Simulation summary

Calculations on the second intermediate in the aqueous cleavage of the Si-Si bond of SiF3-Si(SiH3)2GeH3 (a cluster model of SiGe) by HF2⁻ (3 further explicit waters, etchant at 1 mol/L, associative path; at this point: adduct) with ωB97M-V/SMD//B3LYP-D4 yield a Si-Si Wiberg bond order (bond to the leaving group) of 0.73, an intrinsic atomic orbital charge on the central Si of 1.76 e and an intrinsic atomic orbital charge on the leaving Si of -0.23 e.
With ωB97M-V/SMD//B3LYP-D4, we obtain for the second transition state in the aqueous cleavage of the Si-Si bond of Si(NH2)3-SiH3 (a cluster model of silicon-rich nitride) by HF2⁻ (3 further explicit waters, etchant at 1 mol/L, associative path; at this point: Si-F forms) a Si-Si Wiberg bond order (bond to the leaving group) of 0.88, an intrinsic atomic orbital charge on the central Si of 1.43 e, an intrinsic atomic orbital charge on the leaving Si of 0.30 e and a Si-F Wiberg bond order (forming bond) of 0.16.
Calculations on the first transition state in the aqueous oxidation of the Si-Si bond of Si(OH)F-Si on an edge of a ten-atom cage cut from silicon and capped with H, as on a (100) face (a cluster model of silicon) by peracetic acid with HF (3 further explicit waters, etchant at 1 mol/L, its parts already together, multistep oxidation; at this point: Si-O forms and H transfer) with ωB97M-V/SMD//B3LYP-D4 yield a Si-Si Wiberg bond order (bond to the leaving group) of 0.91, an intrinsic atomic orbital charge on the central Si of 1.13 e, an intrinsic atomic orbital charge on the leaving Si of -0.03 e and a Si-O Wiberg bond order (forming bond) of 0.27.
Calculations on the first transition state in the aqueous oxidation of the Si-Si bond of SiH(OSiH3)(SiH3)-SiH3 (a cluster model of silicon's native oxide) by H2O2 with NH3 (3 further explicit waters, etchant at 1 mol/L, its parts already together, multistep oxidation; at this point: Si-O forms and H transfer) with ωB97M-V/SMD//B3LYP-D4 yield a Si-Si Wiberg bond order (bond to the leaving group) of 0.96, an intrinsic atomic orbital charge on the central Si of 0.68 e, an intrinsic atomic orbital charge on the leaving Si of 0.36 e and a Si-O Wiberg bond order (forming bond) of 0.14.
Calculations on the transition state in the aqueous cleavage of the Si-Si bond of SiH2(OH)-SiH3 (a cluster model of silicon) by water (helped by H3PO4) (3 further explicit waters, etchant at 1 mol/L, direct path with no adduct; at this point: Si-O forms, Si-Si breaks and 3 H transfers) with ωB97M-V/SMD//B3LYP-D4 yield a Si-Si Wiberg bond order (bond to the leaving group) of 0.32, an intrinsic atomic orbital charge on the central Si of 1.26 e, an intrinsic atomic orbital charge on the leaving Si of -0.21 e and a Si-O Wiberg bond order (forming bond) of 0.65.
With ωB97M-V/SMD//B3LYP-D4, we obtain for the intermediate in the aqueous oxidation of the Si-Si bond of Si(SiH3)3-SiH3 (a cluster model of silicon) by H2O2 with F⁻ (3 further explicit waters, etchant at 1 mol/L, its parts already together, multistep oxidation; at this point: with the bond broken and nothing in its place) a Si-Si Wiberg bond order (bond to the leaving group) of 0.21, an intrinsic atomic orbital charge on the central Si of -0.50 e and an intrinsic atomic orbital charge on the leaving Si of 1.00 e.
Calculations on TS1 for hydrolysis of the Si-Si bond of the Si cluster model SiF3-SiH(SiH3)2 in water (3 further explicit waters, in pure water, associative path; at this point: Si-O forms) with ωB97M-V/SMD//B3LYP-D4 yield a Si-Si Wiberg bond order (bond to the leaving group) of 0.92, an intrinsic atomic orbital charge on the central Si of 1.67 e, an intrinsic atomic orbital charge on the leaving Si of -0.06 e and a Si-O Wiberg bond order (forming bond) of 0.22.
With ωB97M-V/SMD//B3LYP-D4, we obtain for Int2 of Si-Si bond breaking in SiF3-SiH2OH by HF2⁻ in aqueous solution (cluster model of silicon) (3 further explicit waters, etchant at 1 mol/L, associative path; at this point: adduct) a Si-Si Wiberg bond order (bond to the leaving group) of 0.75, an intrinsic atomic orbital charge on the central Si of 1.73 e and an intrinsic atomic orbital charge on the leaving Si of 0.57 e.
Calculations on the first transition state in the aqueous cleavage of the Si-Si bond of SiF3-SiH2OH (a cluster model of silicon) by OH⁻ (3 further explicit waters, etchant at 1 mol/L, associative path; at this point: Si-O forms and H transfer) with ωB97M-V/SMD//B3LYP-D4 yield a Si-Si Wiberg bond order (bond to the leaving group) of 0.86, an intrinsic atomic orbital charge on the central Si of 1.57 e, an intrinsic atomic orbital charge on the leaving Si of 0.77 e and a Si-O Wiberg bond order (forming bond) of 0.38.
With ωB97M-V/SMD//B3LYP-D4, we obtain for the second transition state in the aqueous cleavage of the Si-Si bond of SiF3-SiH2BH3⁻ (a cluster model of boron-doped silicon) by F⁻ (3 further explicit waters, etchant at 1 mol/L, associative path; at this point: Si-O forms, Si-Si breaks and H transfer) (remark: continuum solvation is poor at so high a charge) a Si-Si Wiberg bond order (bond to the leaving group) of 0.41, an intrinsic atomic orbital charge on the central Si of 1.85 e, an intrinsic atomic orbital charge on the leaving Si of 0.15 e and a Si-O Wiberg bond order (forming bond) of 0.43.
Calculations on the second intermediate formed when F⁻ cleaves the Si-Si bond of SiH(SiH3)2-SiH3 (cluster model of silicon) in water (1 further explicit water, etchant at 1 mol/L, associative path; at this point: with the bond broken and a new group on the center) with ωB97M-V/SMD//B3LYP-D4 yield a Si-Si Wiberg bond order (bond to the leaving group) of 0.07, an intrinsic atomic orbital charge on the central Si of 0.69 e, an intrinsic atomic orbital charge on the leaving Si of -0.21 e and a Si-F Wiberg bond order (new bond) of 0.54.
Calculations on the second transition state in the aqueous oxidation of the Si-Si bond of Si(OH)3-SiH2PH2 (a cluster model of phosphorus-doped silicon) by HO2⁻ (3 further explicit waters, etchant at 1 mol/L, multistep oxidation; at this point: Si-O forms, Si-Si breaks, O-O breaks and H transfer) with ωB97M-V/SMD//B3LYP-D4 yield a Si-Si Wiberg bond order (bond to the leaving group) of 0.60, an intrinsic atomic orbital charge on the central Si of 1.62 e and an intrinsic atomic orbital charge on the leaving Si of 0.30 e.
With ωB97M-V/SMD//B3LYP-D4, we obtain for the intermediate in the aqueous oxidation of the Si-Si bond of Si(OH)3-Si(GeH3)3 (a cluster model of SiGe) by HO2⁻ (3 further explicit waters, etchant at 1 mol/L, multistep oxidation; at this point: adduct) a Si-Si Wiberg bond order (bond to the leaving group) of 0.78, an intrinsic atomic orbital charge on the central Si of 1.56 e and an intrinsic atomic orbital charge on the leaving Si of -0.13 e.
With ωB97M-V/SMD//B3LYP-D4, we obtain for the second transition state in the aqueous oxidation of the Si-Si bond of SiH(OSiH3)2-SiH3 (a cluster model of silicon's native oxide) by H2O2 with NH3 (3 further explicit waters, etchant at 1 mol/L, its parts already together, multistep oxidation; at this point: Si-O forms, Si-Si breaks, O-O breaks and H transfer) a Si-Si Wiberg bond order (bond to the leaving group) of 0.67, an intrinsic atomic orbital charge on the central Si of 1.33 e and an intrinsic atomic orbital charge on the leaving Si of 0.32 e.
With ωB97M-V/SMD//B3LYP-D4, we obtain for TS2 for the aqueous H2SO5 oxidation of the Si-Si bond in the SiHF2-SiH3 silicon cluster (3 further explicit waters, etchant at 1 mol/L, its parts already together, multistep oxidation; at this point: Si-O forms, Si-Si breaks, O-O breaks and H transfer) a Si-Si Wiberg bond order (bond to the leaving group) of 0.75, an intrinsic atomic orbital charge on the central Si of 1.39 e and an intrinsic atomic orbital charge on the leaving Si of 0.33 e.
Calculations on the intermediate of HO2⁻-mediated oxidation of the Si–Si bond of SiH2(SiH3)–SiH3, a cluster model of silicon, in water (2 further explicit waters, etchant at 1 mol/L, multistep oxidation; at this point: with the bond whole) with ωB97M-V/SMD//B3LYP-D4 yield a Si-Si Wiberg bond order (bond to the leaving group) of 0.91, an intrinsic atomic orbital charge on the central Si of 0.13 e and an intrinsic atomic orbital charge on the leaving Si of 0.56 e.
Calculations on the second transition state in the aqueous oxidation of the Si-Si bond of Si(OH)3-SiH(SiH3)2 (a cluster model of silicon) by H2O2 (3 further explicit waters, etchant at 1 mol/L, multistep oxidation; at this point: H transfer) with ωB97M-V/SMD//B3LYP-D4 yield a Si-Si Wiberg bond order (bond to the leaving group) of 0.81, an intrinsic atomic orbital charge on the central Si of 1.55 e and an intrinsic atomic orbital charge on the leaving Si of -0.09 e.
Calculations on the first transition state in the aqueous oxidation of the Si-Si bond of SiF3-Si(SiH3)(GeH3)2 (a cluster model of SiGe) by H2O2 (3 further explicit waters, etchant at 1 mol/L, multistep oxidation; at this point: Si-O forms and H transfer) with ωB97M-V/SMD//B3LYP-D4 yield a Si-Si Wiberg bond order (bond to the leaving group) of 0.89, an intrinsic atomic orbital charge on the central Si of 1.67 e, an intrinsic atomic orbital charge on the leaving Si of -0.18 e and a Si-O Wiberg bond order (forming bond) of 0.37.
Calculations on the third transition state in the aqueous cleavage of the Si-Si bond of SiF3-SiH(SiH3)2 (a cluster model of silicon) by F⁻ (3 further explicit waters, etchant at 1 mol/L, associative path; at this point: Si-Si breaks) with ωB97M-V/SMD//B3LYP-D4 yield a Si-Si Wiberg bond order (bond to the leaving group) of 0.11, an intrinsic atomic orbital charge on the central Si of 2.04 e and an intrinsic atomic orbital charge on the leaving Si of -0.44 e.
With ωB97M-V/SMD//B3LYP-D4, we obtain for the intermediate in the aqueous cleavage of the Si-Si bond of SiHF-Si on an edge of a ten-atom cage cut from silicon and capped with H, as on a (100) face (a cluster model of silicon) by acid hydrolysis with H3O⁺ (3 further explicit waters, etchant at 1 mol/L, associative path; at this point: adduct) a Si-Si Wiberg bond order (bond to the leaving group) of 0.78, an intrinsic atomic orbital charge on the central Si of 0.93 e, an intrinsic atomic orbital charge on the leaving Si of -0.13 e and a Si-O Wiberg bond order (new bond) of 0.62.
Calculations on the second transition state in the aqueous cleavage of the Si-Si bond of Si(OH)2-Si on an edge of a ten-atom cage cut from silicon and capped with H, as on a (100) face (a cluster model of silicon) by OH⁻ with N(CH3)4⁺ (3 further explicit waters, etchant at 1 mol/L, its parts already together, associative path; at this point: Si-Si breaks) with ωB97M-V/SMD//B3LYP-D4 yield a Si-Si Wiberg bond order (bond to the leaving group) of 0.54, an intrinsic atomic orbital charge on the central Si of 1.34 e and an intrinsic atomic orbital charge on the leaving Si of -0.24 e.
With ωB97M-V/SMD//B3LYP-D4, we obtain for SiF3-SiH2F (Si cluster model), second transition state of Si-Si bond cleavage by OH⁻ in aqueous solution (3 further explicit waters, etchant at 1 mol/L, associative path; at this point: Si-Si breaks) a Si-Si Wiberg bond order (bond to the leaving group) of 0.20, an intrinsic atomic orbital charge on the central Si of 2.03 e and an intrinsic atomic orbital charge on the leaving Si of 0.27 e.
Calculations on SiF3-Si(SiH3)(GeH3)2 dissolved in water (starting structure, before any attack on the bond at the dash) with ωB97M-V/SMD//B3LYP-D4 yield a Si-Si Wiberg bond order (bond to the leaving group) of 0.93, an intrinsic atomic orbital charge on the central Si of 1.71 e, an intrinsic atomic orbital charge on the leaving Si of -0.20 e, a HOMO energy of -9.778 eV and a LUMO energy (may be a diffuse state) of 0.845 eV.
With ωB97M-V/SMD//B3LYP-D4, we obtain for the intermediate in the aqueous oxidation of the Si-Si bond of Si(OH)F-Si on an edge of a ten-atom cage cut from silicon and capped with H, as on a (100) face (a cluster model of silicon) by H2SO5 (3 further explicit waters, etchant at 1 mol/L, its parts already together, multistep oxidation; at this point: adduct) a Si-Si Wiberg bond order (bond to the leaving group) of 0.84, an intrinsic atomic orbital charge on the central Si of 1.19 e and an intrinsic atomic orbital charge on the leaving Si of -0.02 e.